DFT results

r2SCAN+rVV10 gives a w-Al0.67Sc0.33N(0001) capacitor (Mo(110) electrodes, shorted, V = 0) (8 cation planes thick, ordered alloy with zigzag chains of the rarer cation, bcc Mo strained to fit the film, abrupt single-domain model, with Sc in place of all the outermost cations at its top interface) (remark: not checked against measurements) an energy difference between the polarities (polarized up minus down) of 0.03 J/m².